Crystal & Space group & Case & Method & Remark & Result \\
\hline
monoclinic tantalum niobium nitride Ta2NbN3 & Cm, no. 8 & (001) biaxial strain, ε = -2.4% & WC & doubtful & density of states within about 0.2 eV of the Fermi energy 0.055 states/eV per atom \\
trigonal barium potassium sulfide BaK2S2 & P-3m1, no. 164 & - & PBEsol & doubtful & hole effective mass (harmonic mean over directions) 2.477 m₀ \\
Na2La2Si3O10 & I4/mmm & -1.6% biaxial strain in the (001) plane & PET-OMAD-S (machine-learned potential) & - & average volume per atom 10.9 Å³/atom \\
tetragonal Mn-Fe-Pt compound MnFePt6 & P4/mmm, no. 123 & - & PBE & - & density 17.69 g/cc; average nearest-neighbor distance 2.756 Å; lattice parameter a 5.535 Å; unit-cell parameter c 3.927 Å; mean distance between the platinum site and the 12 closest atoms 2.770 Å \\